DFT results

r2SCAN+rVV10 gives Bi₂AuPtBa in P2₁/m an E_f of -0.66 eV per atom.

r2SCAN gives CdFePa2O8 in I-4 an E_f of -2.76 eV per atom.

r2SCAN predicts that InRu₅Y₂B₂ in P4/mbm has an E_f of -0.43 eV per atom.

r2SCAN gives In₂RuLa in Cmcm an E_f of -0.52 eV per atom.